{"compound": "Al for Si in the film (site 1, with 2 Ge and 2 Si as neighbours) at a contact of amorphous Ti0.50(Si,Ge)0.50 on Si0.5Ge0.5, sample 11", "method": "HSE06 + SOC", "segregation energy relative to the bulk [eV]": -0.87, "change in electron Schottky barrier height [eV]": 0.146}
{"compound": "B for Ge in plane 3 (site 3, with 2 Ge and 2 Si as neighbours) at a contact of amorphous Ti0.50(Si,Ge)0.50 on Si0.5Ge0.5, sample 1", "method": "HSE06 (VASP, unrelaxed)", "segregation energy relative to the bulk [eV]": -0.52, "change in electron Schottky barrier height [eV]": 0.745}
{"compound": "a-Zr₀.₅₀Si₀.₅₀/Si interface model 1 with Al_Si in plane 2 (site 3, 4 Si in the first shell)", "method": "HSE06 + SOC", "segregation energy relative to the bulk [eV]": -0.73, "change in electron Schottky barrier height [eV]": 0.343}
{"compound": "a-Mo₀.₃₃Si₀.₆₇/Si interface model 2 with Sb_Si in plane 3 (site 1, 4 Si in the first shell)", "method": "HSE06 + SOC", "segregation energy relative to the bulk [eV]": -0.74, "change in electron Schottky barrier height [eV]": -0.470}
{"compound": "sample 3 of the Ge/amorphous Ni₀.₅₀Ge₀.₅₀ junction with Ge replaced by S at site 2 of the film (neighbour shell of 2 Ni and 3 Ge)", "method": "r2SCAN (our DFT code, on VASP's structure)", "segregation energy relative to the bulk [eV]": -1.82, "change in electron Schottky barrier height [eV]": -0.132}
{"compound": "sample 1 of the Si/amorphous Ti₀.₅₀Si₀.₅₀ junction with Si replaced by S at site 2 of the film (neighbour shell of 5 Ti and 3 Si)", "method": "r2SCAN (our DFT code, on VASP's structure, cells: 2)", "segregation energy relative to the bulk [eV]": -1.75, "change in electron Schottky barrier height [eV]": 0.078}
{"compound": "substitutional Ga on Ge site 4 of plane 4, with 2 Ge and 2 Si nearest neighbors, in sample 1 of an amorphous Ti₀.₅₀(Si,Ge)0.50 contact to Si₀.₅Ge₀.₅", "method": "HSE06 + SOC", "segregation energy relative to the bulk [eV]": -0.56, "change in electron Schottky barrier height [eV]": 0.875}
{"compound": "wide sample 3 of the Si₀.₅Ge₀.₅/amorphous Ti₀.₅₀(Si,Ge)0.50 interface with P in place of Si at site 3 of layer 5 (surrounded by 1 Ge and 3 Si)", "method": "HSE06 (our DFT code, unrelaxed)", "segregation energy relative to the bulk [eV]": -0.77, "change in electron Schottky barrier height [eV]": -0.505}